{"formula": "zircon-type ZrSiO4", "case": "lanthanum–nitrogen complex (La_Zr–N_O)", "xc": "hybrid DFT (HSE06)", "remark": "La_Zr–N_O(+3) may not be converged; the host may rearrange around La_Zr–N_O(+3)", "metastable transition level above valence band (+3/+2) [eV]": 1.45, "metastable transition level below conduction band (+3/+2) [eV]": 5.00}
{"formula": "ordered Hf0.5Zr0.5O2", "sg": "Pc", "case": "gallium–vacancy complex (Ga_Hf–V_O), ordered alloy", "xc": "DFT (r2SCAN)", "metastable transition level above valence band (+1/0) [eV]": 3.33, "metastable transition level above valence band (0/-1) [eV]": 2.56}
{"formula": "beta-Si3N4", "sg": "P63/m", "case": "C on N's site next to Si on N's site", "xc": "DFT (r2SCAN)", "remark": "the host may rearrange around C_N–Si_N(+2)", "metastable transition level above valence band (+3/+2) [eV]": -0.46, "metastable transition level above valence band (+2/+1) [eV]": 0.16}
{"formula": "m-zirconium oxide", "case": "chlorine–hafnium complex (Cl_O–Hf_Zr)", "xc": "hybrid DFT (HSE06)", "metastable transition level above valence band (+2/+1) [eV]": 0.37, "metastable transition level below conduction band (+2/+1) [eV]": 4.83}
{"formula": "wurtzite beryllium monoxide", "case": "vacancy–vacancy complex (V_O–V_O)", "xc": "DFT (r2SCAN)", "remark": "v_O–v_O(-4) may not be converged", "metastable transition level above valence band (-3/-4) [eV]": 7.82}
{"formula": "hexagonal lanthanum(III) oxide", "case": "carbon atom occupying a lanthanum lattice site (C_La)", "xc": "PBE0", "remark": "C_La(-3) can rearrange into a lower defect; C_La can rearrange into a lower defect; the host may rearrange around C_La(-3)", "metastable transition level above valence band (-2/-3) [eV]": 3.98}
{"formula": "h-boron nitride", "case": "carbon–hydrogen complex (C_N–H_i)", "xc": "DFT (r2SCAN)", "remark": "C_N–H_i(-2) is lower with its parts further apart", "metastable transition level above valence band (-1/-2) [eV]": 3.66}
{"formula": "monoclinic HfO2", "sg": "P21/c", "case": "Ca on Hf's site next to a vacancy of O", "xc": "DFT (r2SCAN)", "remark": "the host may rearrange around Ca_Hf–v_O(+2); a lower state of Ca_Hf–v_O(+2) may be missing", "metastable transition level above valence band (+2/+1) [eV]": 0.05}